DFT results

[r2SCAN meta-GGA] amorphous InGaZnO4, In atom (bonded to 6 O; 3.77 Å from the defect) at an O vacancy holding one H (charge -1; as H on metal; the missing O was bonded to 1 In, 1 Ga and 1 Zn; nearest metals Ga at 1.4 Å, In at 1.7 Å, Zn at 2.2 Å, Zn at 3.3 Å and In at 3.5 Å) (remark: not checked against measurements; a learned potential made the glass; metals trap two of the electrons, and in HSE06 such forms are almost never as stable as charge +1; without the cell's charged background, about 0.2 eV higher per unit of positive charge; with the core hole its sign may differ): initial-state In 1s binding energy relative to the average for indium in the defect-free film = 0.12 eV, defect-induced initial-state shift in the In 1s binding energy of the same atom = 0.21 eV